DFT results

rev-vdW-DF2//r²SCAN+rVV10 predicts that the reaction O-SiH(NMe2)2* + OH → O-SiH(NMe2)(NMeCH2)* + H2O (hydrogen abstraction by a radical; following O-H* + SiH(NMe2)3 → O-SiH(NMe2)2* + HNMe2; the grafted Si is bonded to one O of the surface) on (101)-oriented alpha-cristobalite SiO2 with a silanol number of 4.9 OH/nm2 (all single silanols) (A_cell = 1.63 nm²) (remark: not checked against measurements; an electron probably moves, or a bond changes, on adsorption; the surface has already gained unpaired spins) has a pre-reaction adsorption energy (negative = energetically favorable) of -1.95 eV.